Computed values

Cl substituting for Cu at the (211) twin boundary in θ-CuAl2, 1.36 solute atoms per nm² by RPBE (remark: not checked against measurements; may include another fault beside the boundary) -> segregation energy at the most favourable site relative to the corresponding bulk CuAl2 site, negative if bound -0.67 eV